Computed values

According to GGA-PBEsol, Pca2₁ HfO2 with La on 12.5% and Mo on 6.25% of the cation sites (fully relaxed, one Hf26La4Mo2O64 special quasirandom structure (SQS), single-domain, x_1 along the long axis and x_3 along P, with P referenced to fluorite) (remark: not checked against measurements) has an elastic constant C11 of 269 GPa, an elastic constant C22 of 330 GPa, an elastic constant C33 of 332 GPa, an elastic constant C23 of 124 GPa, an elastic constant C13 of 93 GPa and an elastic constant C12 of 116 GPa.